Calculated properties

Calculations on Cd1 Cs2 Ge1 O4 (I-4, #82) with hybrid DFT (HSE06) yield a calculated smallest direct gap of 4.235 eV.